First-principles data

At the N12 level, Zr4Ru [I4/m] shows an electronic density of states near the Fermi level (within about 0.4 eV) of 1.133 states/eV per atom.
According to WC, a neutral Nb antisite on the Ti site (Nb_Ti) in Ti2Nb2C3 [P-1] (28-atom cell) has an electronic density of states near the Fermi level (within about 0.4 eV) of 0.394 states/eV per atom.
At the r²SCAN level, Au substituting for Hg in YHg3 [P63/mmc] (1 in 18) shows an electronic density of states near the Fermi level (within about 0.4 eV) of 0.497 states/eV per atom.
At the TASK level, BaAg3Te3 [R-3] shows an electronic density of states near the Fermi level (within about 0.4 eV) of 0.588 states/eV per atom.
According to r²SCAN, Ga substituting for Si (3-fold site) in La2CuSi2 [C2/m] (1 in 12) has an electronic density of states near the Fermi level (within about 0.4 eV) of 0.602 states/eV per atom.
At the WC level, a neutral Y antisite on the In site (Y_In) in Y2InP [R-3m] (28-atom cell) shows an electronic density of states near the Fermi level (within about 0.4 eV) of 0.647 states/eV per atom.
According to optB86b-vdW, cadmium silicon diarsenide (CdSiAs2) [P-4m2] has an electronic density of states near the Fermi level (within about 0.4 eV) of 0.174 states/eV per atom.
According to r²SCAN, Sn substituting for Hf (next to 1 C and 4 N) in Hf8C3N4 [C2/m] (1 in 16) has an electronic density of states near the Fermi level (within about 0.4 eV) of 0.260 states/eV per atom.
According to r²SCAN, Y4SiPTe2 [P2/m] has an electronic density of states near the Fermi level (within about 0.4 eV) of 0.272 states/eV per atom, a polycrystalline shear modulus in the Voigt-Reuss-Hill approximation of 46.82 GPa, an aggregate Young's modulus Y (VRH) of 115.0 GPa, a VRH Poisson's ratio of 0.229, a longitudinal wave velocity of the polycrystalline aggregate of 5.058 km s⁻¹ and a transverse acoustic velocity vT in polycrystalline form of 3.000 km s⁻¹.
According to SOGGA, Sn on the In site (Sn_In) (5-fold site) in Ba2Mg4In3Ga [C222] (1 in 9) has an electronic density of states near the Fermi level (within about 0.4 eV) of 0.579 states/eV per atom.
According to optPBE-vdW, a neutral Mo vacancy in MoNi7 [Fm-3m] (32-atom cell) has an electronic density of states near the Fermi level (within about 0.4 eV) of 1.474 states/eV per atom, a spin polarisation near the Fermi level of -25.30 %, a cell spin magnetic moment of 8.238 μ_B and a largest atomic spin magnetic moment of 0.649 μ_B.
According to r²SCAN, the neutral Ti vacancy (V_Ti) in TiTa2Nb6 [C2/m] (36-atom cell) has an electronic density of states near the Fermi level (within about 0.4 eV) of 1.322 states/eV per atom.